Calculated properties

| compound | symmetry | case | method | remark | result |
|---|---|---|---|---|---|
| Ti on Hf's site in a stack of monoclinic HfO2(001) between Ti3AlC(001) electrodes | - | 8.4 Å from the electrode's outer plane at interface 2, in the monoclinic HfO2, at a site bonded to 7 O, 7.5×10¹³ per cm² | HSE06 | one site in one model; includes a false magnetism of the electrode | charge state at the electrode's Fermi level -1 e; number of Bader electrons that the electrode gains from the defect -0.21; length of the Ti atom's shortest bond, to O 2.010 Å; Bader charge of the Ti atom 2.10 e |
| α-quartz germanium oxide | - | Y_Ge–Si_Ge center, charge -1, atom: Si with 4 O at 1.58 to 1.65 Å, part of the defect | r2SCAN | - | Bader charge of Si (ground state) 3.22 e |
| a-InGaZnO (In:Ga:Zn = 1:4:1) | - | In atom (bonded to 6 O; 2.52 Å from the defect) at interstitial H (charge -1; as a hydroxyl; nearest metals Zn at 2.3 Å, Ga at 2.3 Å, In at 2.5 Å, Ga at 2.8 Å and Ga at 3.0 Å) | LAK on r²SCAN geometries | such values missed their lab check, which had only other elements; a learned potential made the glass; metals trap two of the electrons, and in HSE06 such forms are almost never as stable as charge +1 | quadrupole coupling C_Q of ¹¹⁵In 187 MHz |
| HCHO* → CH2* + O* on Rh(111) at a MeCp precoverage of 1.9 nm⁻² | - | 1.57 nm² cell | harmonic transition-state theory on r²SCAN+rVV10//rev-vdW-DF2 | the same calculation in rev-vdW-DF2 missed its lab check on clean surfaces' barriers; the slab's lower magnetic state isn't used | log10 of the forward rate constant in s⁻¹ (200 °C) 2.0; log10 of the forward rate constant in s⁻¹ (300 °C) 4.0; log10 of the forward rate constant in s⁻¹ (400 °C) 5.4; log10 of the backward rate constant in s⁻¹ (300 °C, per site at unit coverages) 0.0 |
| B_1 on Au(111) | - | - | transition-state theory on r²SCAN+rVV10 | this method missed its lab check on barriers | rate per path of hopping in the easiest direction (25 °C) 3e+10 s⁻¹; rate per path of hopping in the easiest direction (100 °C) 1.1e+11 s⁻¹; rate per path of hopping in the easiest direction (250 °C) 4.6e+11 s⁻¹ |
| short-circuited Ti(0001)/wurtzite Al0.86Sc0.14N(0001)/Ti(0001) capacitor | - | 8 cation planes thick, ordered alloy with zigzag chains of the rarer cation, hcp Ti strained to fit the film, single domain | RPBE on r²SCAN+rVV10 geometries | the same calculation in HSE06 missed its lab check; an interface reacted | electron barrier (interface that the polarization points away from) 0.70 eV; electron barrier (interface that the polarization points toward) 1.72 eV; hole barrier (interface that the polarization points away from) 2.83 eV; hole barrier (interface that the polarization points toward) 1.81 eV |
| bare C54-TiSi2(001) | - | Si atom (bonded to 2 H and 2 N, and to Si and 2 Ti of the surface) of intact adsorbed SiH2(NHtBu)2, coverage 0.64 per nm² | RPBE ΔSCF on r²SCAN+rVV10 geometries | not checked against measurements; the thin slab distorts; the surface is metastable, as it has a lower form; at best metastable, as a reacted form is lower | core-level Si 2p3/2 binding-energy shift (relative to Si bonded to 2 H and 2 N in gaseous SiH2(NHtBu)2, after adding the adsorbate-free surface's work function) -1.26 eV |
| Ru(0001), with a quarter layer of O in hcp hollows (2×2) | - | band of the rock of CH3 bonded to N (mixed with the antisymmetric N-C stretch of CH3 bonded to N; the 3rd highest in wavenumber of 3 such; 2 modes per cell) at the reacting site after the step SiMe3(NMe2) → SiMe3* + NMe2*, 1.0 nm² cell | r²SCAN+rVV10 | not checked against measurements; the product may have lower forms | infrared intensity (per cell, field normal to the surface) 0.2 km/mol |
| slab of orthorhombic Hf0.5Zr0.5O2 between the (001) faces of two tungsten electrodes | - | O vacancy (4.1 Å into the orthorhombic Hf0.5Zr0.5O2 from the electrode's outer plane that the polarization points towards; nearest its centre are Zr at 2.0 Å, Zr at 2.0 Å and Hf at 2.2 Å) in a stack | PBEsol on r²SCAN geometries | atoms' shifts narrowly missed their lab check; one small model of the interface | initial-state O 1s binding-energy shift caused by the defect (one atom 2.8 Å from the defect's centre, the lower in value of 2 sorts there) 0.07 eV; initial-state O 1s binding-energy shift caused by the defect (one atom 2.8 Å from the defect's centre, the higher in value of 2 sorts there) 0.13 eV; initial-state Hf 4f binding-energy shift caused by the defect (one atom 2.9 Å from the defect's centre) -0.14 eV; initial-state O 1s binding-energy shift caused by the defect (one atom 3.2 Å from the defect's centre) -0.01 eV; initial-state O 1s binding-energy shift caused by the defect (mean over 2 atoms 3.3 Å from the defect's centre, the lower in value of 2 sorts there) -0.05 eV; initial-state O 1s binding-energy shift caused by the defect (one atom 3.3 Å from the defect's centre, the higher in value of 2 sorts there) 0.00 eV |
| fluorinated monoclinic HfO2(-111), with 18.3 F per nm², after adding 6.1 HF per nm² | - | one impact of a neutral 25 eV Ar atom, incident along the normal, on a line that passes 1.12 Å from H 2.2 Å below the top and 0.58 Å from O 2.9 Å below the top, slab at 0 K, depths below the host's highest atom, negative above it | r²SCAN molecular dynamics | the total energy wasn't well conserved; one trajectory, not a mean | kinetic energy of the slab (at 36.7 fs) 0.04 eV; kinetic energy of the slab (at 42.7 fs) 0.57 eV; kinetic energy of the slab (at 48.3 fs) 5.12 eV; kinetic energy of the slab (at 81.4 fs) 10.71 eV; kinetic energy of the slab (at 158.7 fs) 7.18 eV; kinetic energy of the slab (at 224.4 fs) 9.45 eV |
| gallium monophosphide (GaP) | - | O_P–O_P center, charge +2, C2v symmetry, local vibrational mode: the 3rd highest of 6 found about its light atoms, shared by the defect's O and O | r2SCAN | may lie within the host's longitudinal optical band | share of the mode's kinetic energy (on one of the defect's two O) 0.40; share of the mode's kinetic energy (on the other of the defect's two O) 0.40; share of the mode's kinetic energy (on a Ga 1.99 Å from the defect's O) 0.04; angle of the motion from a ⟨111⟩ direction (for one of the defect's two O) 17 degrees |
| MgAl2O4 spinel | Fd-3m | Ti on Al's site | DD-RSH-CAM | this method missed its lab check | highest stable charge 1 e; lowest stable charge -1 e |
| amorphous In2O3 | - | In atom (bonded to 5 O; to 6 O without the defect; 2.57 Å from the defect) at an O vacancy (charge +2; the missing O was bonded to 4 In; nearest metals In at 2.1 Å, In at 2.1 Å, In at 2.6 Å, In at 3.0 Å and In at 3.5 Å) | r2SCAN | not checked against measurements; a learned potential made the glass; without the cell's charged background, about 0.2 eV higher per unit of positive charge; with the core hole its sign may differ | initial-state In 1s binding-energy shift (relative to its element's mean in the defect-free film) 0.50 eV; initial-state In 1s binding-energy shift (relative to the same atom without the defect) 0.25 eV |
| an N dangling bond (backed by two Si and one Ga) near the interface of Si3N4 on the polar faces of Al0.25Ga0.75N | - | 1.3 Å into the amorphous Si3N4 from interface 1, the metal face, (0001), of Al0.25Ga0.75N against Si3N4 | HSE06 | one site in one model; the carrier is trapped on other atoms nearby; this method missed its lab check; includes rebonding | vertical level above valence band of Al0.25Ga0.75N (charge 0 to -1) 3.06 eV; relaxation energy after the vertical transition (charge 0 to -1) 1.80 eV; mass-weighted displacement ΔQ between the charge states (0/-1) 4.8 amu^½ Å |
| interstitial C near the interface of nitrided SiO2 on the polar faces of 4H-SiC | - | 0.6 Å into the amorphous SiO2 from interface 2, the C face, (000-1), of 4H-SiC against nitrided SiO2, bonded to 1 C + 3 Si at charge +2, bonded to 1 C + 2 Si at charge -4 | r2SCAN | one site in one model; includes a wider rearrangement of the stack; its depth differs with its charge; the same calculation in HSE06 missed its lab check | effective correlation energy U (charge +1) 0.08 eV |
| gallium monoarsenide (GaAs) | - | Si_Ga–O_As center, charge -1, spin 1/2, about Cs symmetry, nucleus: Ga with 3 As at 2.53 to 2.69 Å and 1 Ga at 2.84 Å, with the most spin, mean of 2 alike | PBEsol on HSE06 geometries | this charge is never the stable one; not a gapped ground state in this method | net spin on the atom (in its Voronoi cell) 0.131 electrons |
| amorphous Ga2O3 with one added Ir atom | - | charge +2, mean over cells | PBEsol on r²SCAN geometries | not checked against measurements; a learned potential made the glass; charge or spin leaves the guest in some cells; a lower path may be missing; the glass settles at the lowest site, which raises the barrier | barrier to migrate 10 Å from its lowest site 4.11 eV |
| Al2SbAs | P-4m2 | Ti on Al's site, an ordered alloy, with the pure elements as reservoirs | r²SCAN+rVV10 with HSE06 band edges | not checked against measurements | formation energy with Fermi level in mid gap 0.75 eV; most stable charge with Fermi level in mid gap 0.00 e |
| diffusion of the pair of substitutional Sb and a vacancy on Si sites along the coincidence interface of C54 TiSi2(001) with Si-terminated 3C-SiC(111) | - | matched at 3:7 surface cells, rotated by 10.7°, SiC strained by 1.6% and 1%, with a the shortest axis and c the longest | PBEsol | the same calculation in r2SCAN missed its lab check; an idealized interface | segregation energy from the same defect in bulk TiSi2 (negative if bound) -2.03 eV |
| Co substituting for Ru at the coincidence interface of RuAl(110) with Si-terminated 3C-SiC(111) | - | one solute atom per 1.64 nm², matched at 13:20 surface cells, rotated by 16.1°, SiC strained by 0.8% and -1.3% | r2SCAN | not checked against measurements; an idealized interface, with no sites tried inside the SiC | free-surface segregation energy from a substitutional site in bulk RuAl (negative if bound) (solute on the RuAl fracture surface) -0.20 eV |
| a single Rh adatom at an A step (with a square microfacet) of Pd(111) | - | - | transition-state theory on RPBE with PBEsol's prefactor | the same calculation in r2SCAN+rVV10 missed its lab check on barriers; the adatom is metastable, as it's lower once it enters or rearranges the surface; the slab's magnetism may be an artefact | rate per path of hopping along the step's foot (25 °C) 2200 s⁻¹; rate per path of hopping along the step's foot (100 °C) 160000 s⁻¹; rate per path of hopping along the step's foot (250 °C) 2.1e+07 s⁻¹; rate per path of hopping along the step's foot (400 °C) 3.2e+08 s⁻¹ |
| theta-aluminium oxide | C2/m | F_O–F_O center, charge +1, spin 1/2, on the O site with 3 Al at a mean 1.83 Å and the O site with 3 Al at a mean 1.79 Å, about C1 symmetry, nucleus: F with 3 Al at 1.85 to 2.12 Å, part of the defect, 1.85 Å from the atom with the most spin | HSE06 | this charge is never the stable one; in a test radical the isotropic part was over 25% off the all-electron value | isotropic ¹⁹F hyperfine coupling a 728 MHz; axial ¹⁹F hyperfine coupling b (A∥ = a + 2b) 54.1 MHz |
| polar orthorhombic (Pca21) ZrO2 | - | (011) film at -1% biaxial strain | r²SCAN+rVV10 | - | mean polar displacement of the anions from their fluorite sites 0.295 Å |
| polar orthorhombic (Pca21) Hf0.5Zr0.5O2 with Gd on 6.25% of the cation sites and compensating vacancies on 1.56% of the O sites | - | (001) film at +2% biaxial strain, one quasi-random Hf15Zr15Gd2O63 cell, uniform polarization reversal with the polar and spacer layers swapping roles | HSE06 on r²SCAN+rVV10 geometries | 4f levels left out | calculated band gap (at the transition state) 4.9 eV |